## FePdPb₄ (I422)
PBE results
net magnetic moment μ: 0.40 μB per atom

## Sn₂Si₆C₇Ge (P3m1)
MACE-MPA-0 (machine-learned potential) results
arithmetic mean of the Voigt and Reuss shear moduli: 81.34 GPa
Hill-averaged Young's modulus: 206.4 GPa
single-crystal elastic constant C11: 245.8 GPa
single-crystal elastic constant C12: 76.93 GPa
single-crystal elastic constant C13: 94.81 GPa
single-crystal elastic constant C33: 333.6 GPa

## Mg2CdZnSO3 (Pm)
PBEsol results
ΔEf: -1.72 eV per atom

## In₂AlP₃ (Cc), (010) face, 10.5 Å thick layer
PET-OMAD-S (machine-learned potential) results
specific surface energy: 0.71 J m⁻²

## TiNbO₄ (I-4m2), (100) face, 7.9 Å thick layer
PBE results
work function: 3.81 eV

## GaAl₂As₃ (I-4m2)
MACE-MPA-0 (machine-learned potential) results
mean atomic volume: 23.5 A^3/atom

## InGaSe₂ (Pm)
PBE+D3(BJ) results
volumetric mass density: 5.316 g cm⁻³
average nearest-neighbour interatomic distance: 2.509 Å
a: 6.762 Å
b: 3.887 Å
c-axis lattice parameter: 8.441 Å
angle β between the conventional lattice vectors a and c: 105.3 degrees

## CdZn3Se4 (P-43m)
r²SCAN+D3(BJ) results
remark: doubtful: it includes the strain energy of another functional's geometry
ΔEf: -0.78 eV per atom

## SnSiO₄ (P-42₁m), (100) face, 9.1 Å thick layer
PBE results
ionization potential: 7.39 eV

## Hg (P6/mmm)
PBEsol results
remark: doubtful
a: 5.281 Å
c-axis lattice parameter: 3.025 Å

## As, (11-20) film, about 10 Å thick, with P for the outermost As
HSE06 results
remark: doubtful
work function: 5.09 eV

## fluorite-type CoSi2 (Fm-3m), (111) surface, 6.1 Å film
PBEsol results
specific surface energy: 1.64 J m⁻²